* tetragonal PbSrSn<sub>2</sub>O<sub>6</sub> (P4/mmm, No. 123): SCAN theoretical bandgap 2.08 eV
* rhombohedral Pb<sub>2</sub>TeS (R-3m, No. 166), biaxial ε<sub>∥</sub> = +3%, (0001) plane: GW (G0W0 from PBE) theoretical bandgap 0.74 eV
* NiAs-type AlAs (P6<sub>3</sub>/mmc, No. 194): GFN1-xTB (tight binding) (remark: doubtful: it relaxed to a cell whose proportions differ from the given one's by over 8%) ΔE relative to the ZB phase -42.08 meV/atom
* cubic AlP: DFT-LDA Hill shear modulus 47.02 GPa, Hill Young's modulus E<sub>H</sub> 120.1 GPa, second-order elastic constant C<sub>11</sub> 131.7 GPa, second-order elastic constant C<sub>12</sub> 68.55 GPa, second-order elastic constant C<sub>44</sub> 61.39 GPa